Computed values

Calculations on the point defect V_W^{0} in NbW2TiSe8 [P-6m2, No. 187] (36-atom cell) with LDA yield a density of states within about 0.4 eV of the Fermi level of 0.584 states/eV per atom.

With BEEF-vdW, we obtain for Ta2WMo2S10 [Cm] a density of states within about 0.4 eV of the Fermi level of 0.349 states/eV per atom.

With rVV10, we obtain for Zn substituting for Mn in Heusler Co2MnGa [Fm-3m] (1 in 8) a density of states within about 0.4 eV of the Fermi level of 0.771 states/eV per atom, a spin polarisation near the Fermi level of 41.67 % and a largest spin moment on one atom of 2.646 μB.

With PBEsol, we obtain for NiBaSi [Cmce, No. 64] a density of states within about 0.4 eV of the Fermi level of 0.669 states/eV per atom, a shear modulus (Hill average) of 23.51 GPa, a Young's modulus (Hill average) of 62.49 GPa, a Poisson's ratio (Hill average) of 0.329, a longitudinal speed of sound in a polycrystal of 4.175 km/s and a transverse speed of sound in a polycrystal of 2.107 km/s.

With PBEsol, we obtain for the point defect Zn_In in In3Hf10Sb3 [P-62m, No. 189] (1 in 6) a density of states within about 0.4 eV of the Fermi level of 0.619 states/eV per atom.

Calculations on B4NP2As [Cm, No. 8] with r2SCAN+SOC yield a density of states within about 0.4 eV of the Fermi level of 0.045 states/eV per atom.

Calculations on a neutral Ti vacancy (site 2 of 2) in NbTi3O8 [C2/m] (36-atom cell) with PBEsol yield a density of states within about 0.4 eV of the Fermi level of 0.276 states/eV per atom.

With AM05, we obtain for Au2Ti [P4/nmm, No. 129] a density of states within about 0.4 eV of the Fermi level of 0.508 states/eV per atom.

With r2SCAN, we obtain for Hg2Ag2Au3Mg2 [Cm, No. 8] a density of states within about 0.4 eV of the Fermi level of 0.252 states/eV per atom.

With HISS, we obtain for Sr3Ga8 [C2/m] a density of states within about 0.4 eV of the Fermi level of 0.277 states/eV per atom.

With GAM, we obtain for the point defect V_Pt^{0} (4-fold site) in Ga4Pt3RhCa2 [P-4m2, No. 115] (30-atom cell) a density of states within about 0.4 eV of the Fermi level of 0.433 states/eV per atom.

With SOGGA11, we obtain for Ni6ScGe4 [P-6m2, No. 187] a density of states within about 0.4 eV of the Fermi level of 0.518 states/eV per atom.